Computed values

r2SCAN+rVV10 gives GaOF (space group Pmmn) a bulk over shear modulus of 1.45, a longitudinal sound speed of 5.33 km/s, a transverse sound speed of 3.19 km/s, a mean sound speed of 3.53 km/s, a Debye temperature of 478 K and a minimum lattice thermal conductivity of 1.3 W/(m K). r²SCAN predicts that MgPbS₂ (space group R3̄m, #166) has an electron mass (in the ab plane) of 0.49 m_e and an electron mass (along c) of 0.22 m_e. r²SCAN predicts that Ti3Cu2Ga (space group P4/mmm) has a mean Bader charge (Ti) of 1.10 e, a mean Bader charge (Cu) of -1.13 e and a mean Bader charge (Ga) of -1.03 e. r2SCAN+rVV10 predicts that TlAgTiBr6 (space group P312) has an electron effective mass of 2.70 m_e. r2SCAN+rVV10 gives Ba2Pd4BiSb3 (space group P-4m2) a colour CIELAB (L*) of 71, a colour CIELAB (a*) of 14, a colour CIELAB (b*) of 21 and a colour CIELAB (C*) of 25. HSE06 gives InBa₃Sb₃ (space group Pnma, #62) a calculated band gap of 0.63 eV. r²SCAN gives LaMgCu4 (space group F-43m) a formation energy of -0.15 eV/atom. r²SCAN gives CuAgZn2 (space group I-4m2) a states at the Fermi level of 0.22 per eV per atom. r²SCAN predicts that Y2CuSe (space group Cmcm) has a field gradient Vzz (Cu) of -4.84 ×10²¹ V/m², a field gradient's asymmetry (Cu) of 0.52, a quadrupole coupling size (Cu) of 25.7 MHz, a highest NQR line (Cu) of 13.4 MHz, a field gradient Vzz (Se) of 1.05 ×10²¹ V/m² and a field gradient's asymmetry (Se) of 0.26. r²SCAN predicts that Ni₂PaH₆ (space group P6/mmm, #191) has a sizes of spin moments (with spin-orbit coupling, Pa) of 0.71 μB and a net spin moment (with spin-orbit coupling) of 1.42 μB per formula unit. r2SCAN+rVV10 predicts that Y₃LaSb₄ (space group Cmmm, #65) has an electrons per atom (filled shells, Sb 5p) of 3.9 and a band centre from the Fermi level (filled shells, Sb 5p) of -2.09 eV. r²SCAN predicts that InCuDy (space group P6̄2m, #189) has a states at the Fermi level of 0.36 per eV per atom. r2SCAN+rVV10 predicts that C8H10N6O2 (space group P21/c) has a field gradient Vzz (O) of -13.7 ×10²¹ V/m², a field gradient's asymmetry (O) of 0.55, a quadrupole coupling size (O) of 8.48 MHz and a highest NQR line (O) of 2.42 MHz. r²SCAN predicts that Ga₃In₂Y₃O₁₂ (space group Ia3̄d, #230) has a distance to the next valence band of 0.00 eV. HSE06 gives AmCrO₄ (space group I4₁/amd, #141) a calculated band gap of 0.89 eV. r²SCAN predicts that Er2MnC4 (space group P-1) has a largest spin moment within a sphere without 4f moments of 2.12 μB.